BEEF-vdW predicts that Ti substituting for Hf in Hf2CoAl8 in P4/mmm (1 in 8) has a N(E) within ~0.4 eV of EF of 0.392 states/eV per atom. LDA predicts that Si_i^0 in La8SiBi5 in I-4, #82 (28 atoms per supercell) has a N(E) within ~0.4 eV of EF of 0.756 states/eV per atom. r²SCAN predicts that Ir5Ge7 in I4mm has a N(E) within ~0.4 eV of EF of 0.376 states/eV per atom. LDA gives Mg2ScZn in P4mm a N(E) within ~0.4 eV of EF of 0.680 states/eV per atom. vdW-DF2 predicts that A15 trimolybdenum silicide in Pm-3n, #223 (remark: doubtful: the average over energy may be far from the value at the Fermi level itself, and can even change the other way) has a N(E) within ~0.4 eV of EF of 0.500 states/eV per atom. HSE06 predicts that Mn2Fe4CoNi2Pd3 in Pmm2 has a N(E) within ~0.4 eV of EF of 0.297 states/eV per atom, a degree of spin polarisation around EF of -35.34 % and a largest local spin magnetic moment μ_spin of 4.080 Bohr magnetons. HSE06 gives V_Mg^0 (site 3 of 3) in Mg5HfAu6 in P-1, #2 (24 atoms per supercell) a N(E) within ~0.4 eV of EF of 0.329 states/eV per atom. r2SCAN+SOC gives NbW2MoSe8 in Cm, #8 a N(E) within ~0.4 eV of EF of 0.256 states/eV per atom. r²SCAN gives RuBiAs in P2_1/c, #14 a N(E) within ~0.4 eV of EF of 0.619 states/eV per atom. HSE06 gives V_Mg^0 in Cu3Au-type MgPt3 (32 atoms per supercell) a N(E) within ~0.4 eV of EF of 0.659 states/eV per atom. EV93 predicts that Mn substituting for Pd in NbPd2 in Immm (25% Mn) has a N(E) within ~0.4 eV of EF of 0.732 states/eV per atom, a degree of spin polarisation around EF of -17.22 %, a net spin magnetic moment per cell of 3.268 Bohr magnetons and a largest local spin magnetic moment μ_spin of 3.390 Bohr magnetons. HSE06 gives Ta10BiSb in C2/m a N(E) within ~0.4 eV of EF of 0.506 states/eV per atom.